At the GGA-PBE level, a (112)-oriented surface of Ba5Si3 (space group I4/mcm, #140) (another cut) shows a surface energy of 0.45 J/m².